We ran r2SCAN+rVV10 on the etch step *Al + *NH2 + HBr(g) → *Al-Br + NH3(g) (HBr turning NH2 into NH3; once the site has reacted with 1 HBr) on (10-10)-oriented AlN with one Al–NH2 bond per surface Al and one N–H bond per surface N (periodic slab with a lateral area of 0.93 nm²) (remark: the surface itself has a lower, rearranged form) and found that its length of the new Al-Br bond in the product is 2.79 Å.